Task: estimate the PET-OMAD-S (machine-learned potential) result for Sc5N4P (C2/m).
Answer: lowest zone-center optical phonon frequency (negative if imaginary) 134.5 cm^-1